DFT results

We ran r2SCAN on V₂Ga₂S₅ in R3m and found that its density ρ is 3.79 g/cm^3, its energy relative to the most stable decomposition products is -3 meV atom⁻¹ and its atomization energy per atom is 4.37 eV atom⁻¹.
When Fe₂NiSiO₆ in C2/m is calculated with r²SCAN+U, the density ρ is 4.84 g/cm^3 and the energy relative to the most stable decomposition products is 73 meV atom⁻¹.
We ran r2SCAN on V₂Sc₃MgLiN₆ in R3m and found that its density ρ is 4.40 g/cm^3, its energy relative to the most stable decomposition products is 120 meV atom⁻¹, its atomization energy per atom is 5.61 eV atom⁻¹ and its Fermi-level density of states is 0.12 per eV per atom.
We ran r2SCAN on Ga₃MnTi₄ in P4/mmm and found that its density ρ is 6.04 g/cm^3, its energy relative to the most stable decomposition products is 65 meV atom⁻¹, its atomization energy per atom is 4.23 eV atom⁻¹ and its Fermi-level density of states is 0.75 per eV per atom.
When Ru2InSb5 in P21 is calculated with r²SCAN+rVV10, the density ρ is 7.91 g/cm^3, the energy relative to the most stable decomposition products is 50 meV atom⁻¹, the atomization energy per atom is 3.97 eV atom⁻¹ and the Fermi-level density of states is 0.08 per eV per atom.
When FeCrGe in F4̄3m is calculated with r2SCAN, the density ρ is 6.70 g/cm^3, the energy relative to the most stable decomposition products is 189 meV atom⁻¹, the atomization energy per atom is 3.86 eV atom⁻¹ and the Fermi-level density of states is 0.63 per eV per atom.
When CuMnSb in F4̄3m is calculated with r2SCAN, the density ρ is 7.08 g/cm^3, the energy relative to the most stable decomposition products is 28 meV atom⁻¹, the atomization energy per atom is 3.35 eV atom⁻¹ and the Fermi-level density of states is 0.09 per eV per atom.
When ordered FeGe₀.₅Si₀.₅ in P2₁ is calculated with r2SCAN, the density ρ is 7.43 g/cm^3, the energy relative to the most stable decomposition products is 125 meV atom⁻¹, the atomization energy per atom is 4.52 eV atom⁻¹ and the Fermi-level density of states is 0.38 per eV per atom.
When BaCsSi₂NH₆F₂₂ in P1 is calculated with r2SCAN, the density ρ is 2.80 g/cm^3 and the energy relative to the most stable decomposition products is 21 meV atom⁻¹.
When BaFeSi4O10 in P4/ncc is calculated with r²SCAN+U, the density ρ is 3.35 g/cm^3 and the energy relative to the most stable decomposition products is -1 meV atom⁻¹. Experiment gives it a density of 3.404 g/cm³ (gillespite, calculated from cell, X-ray).
When Sc₂LaGe₃ in Cmcm is calculated with r2SCAN, the density ρ is 5.64 g/cm^3, the energy relative to the most stable decomposition products is 111 meV atom⁻¹, the atomization energy per atom is 4.75 eV atom⁻¹ and the Fermi-level density of states is 0.66 per eV per atom.
We ran r²SCAN+rVV10 on SrGe₄ in R3̄m and found that its density ρ is 5.19 g/cm^3, its energy relative to the most stable decomposition products is 31 meV atom⁻¹ and its atomization energy per atom is 3.96 eV atom⁻¹.